First-principles data

According to transition-state theory on rev-vdW-DF2//r²SCAN+rVV10, the reaction O-H* + SiMe2(tBu)(NMe2) → O-SiMe2(tBu)* + HNMe2 (SiMe2(tBu)(NMe2) = (tert-butyl)(dimethylamino)dimethylsilane) on amorphous HfO2 with 6.7 OH per nm² (1.19 nm² cell, gas at 10 Pa) (remark: this method missed its lab check on sticking probabilities; one patch of a glass that a learned potential made) has a log10(r_net / s⁻¹) per site at 150 °C, competing reactions neglected of -9.5, a log10(r_net / s⁻¹) per site at 250 °C, competing reactions neglected of -8.5, a log10(r_net / s⁻¹) per site at 350 °C, competing reactions neglected of -7.8 and a log10(r_net / s⁻¹) per site at 450 °C, competing reactions neglected of -7.3.